Simulation summary

α-quartz silica, Mg<sub>Si</sub>-P<sub>Si</sub> complex, total magnetic moment 1 μB for q = -2 and 0 μB for q = -3
functional: HISS
remark: one charge is never the lowest (negative U); the pair isn't bound at some charges; an unsure charge correction; such values missed their lab check
vertical photoionization energy (electron release from charge -3): 4.62 eV
vertical emission energy if radiative (hole capture at charge -3): 4.36 eV

hexagonal lanthana, O<sub>i</sub> defect, N↑ − N↓ equivalent to 0 μB at q = 0 and 1 μB at q = -1, higher-lying local minimum at q = -1
functional: DD-r2SCAN
remark: one charge is never the lowest (negative U); such values missed their lab check
vertical photoionization energy (electron release from charge -1): 1.62 eV